First-principles data

## SrMgCu2Hg2 (P-3m1)
r²SCAN+SOC results
cell volume per atom: 21 Å³ per atom

## Au2Cu (I4/mmm)
MACE-MPA-0 (machine-learned potential) results
cell volume per atom: 16 Å³ per atom